Computed values

MACE-MPA-0 (machine-learned potential) gives tetragonal ZrSnPb₂O₆ (space group P4/mmm, no. 123) a volume of 14.4 Å³ per atom.